Al1 Sb4 Sn1 Zr10 (#97), Cd substitutional on Sb (Cd_Sb), 25% Cd; DFT-LDA; density of states within about 0.4 eV of the Fermi level 0.894 states/eV per atom
C5 Mo1 Si2 Ti2 (#160), Sb substitutional on Si (Sb_Si) (site 2 of 2), 1 in 8; r2SCAN meta-GGA; density of states within about 0.4 eV of the Fermi level 0.301 states/eV per atom
Ga5 Mn1 Zr1 (#123), Na substitutional on Zr (Na_Zr), 1 in 4; r2SCAN meta-GGA; density of states within about 0.4 eV of the Fermi level 0.389 states/eV per atom; spin polarisation near the Fermi level -17.16 %; net spin moment of the cell 9.864 μB; largest spin moment on one atom 2.905 μB
Ag2 In1 Rh1 (#123), neutral vacant Ag site (Va_Ag), 32-atom cell; WC; density of states within about 0.4 eV of the Fermi level 0.309 states/eV per atom
Ni4 Sc2 Si4 Zr1 (#71), Ga substitutional on Si (Ga_Si) (6-fold site), 1 in 16; vdW-DF3-opt2; density of states within about 0.4 eV of the Fermi level 0.543 states/eV per atom
Au1 Ba2 Sn3 (#69), Pt substitutional on Au (Pt_Au), 1 in 4; r2SCAN meta-GGA; density of states within about 0.4 eV of the Fermi level 0.386 states/eV per atom
Nb5 W1 (#65), neutral vacant Nb site (Va_Nb) (next to 8 Nb), 24-atom cell; DFT (PBEsol); density of states within about 0.4 eV of the Fermi level 1.156 states/eV per atom
Mo1 Si2 Zr3 (#26), Cr substitutional on Mo (Cr_Mo), 1 in 4; r2SCAN meta-GGA; density of states within about 0.4 eV of the Fermi level 0.636 states/eV per atom; spin polarisation near the Fermi level 1.07 %; net spin moment of the cell 0.303 μB; largest spin moment on one atom 2.971 μB
Cd1 Ga1 Pt2 (#69); DFT (PBEsol); density of states within about 0.4 eV of the Fermi level 0.291 states/eV per atom
As1 Se3 Y4 (#139), Bi substitutional on Y (Bi_Y) (next to 2 As and 4 Se), 1 in 16; r2SCAN meta-GGA; density of states within about 0.4 eV of the Fermi level 0.390 states/eV per atom
Rh1 Sc3 (#62); HSE06 hybrid DFT; density of states within about 0.4 eV of the Fermi level 0.597 states/eV per atom
P1 Sc1 Se1 Zr1 (#160); DFT-LDA; density of states within about 0.4 eV of the Fermi level 0.344 states/eV per atom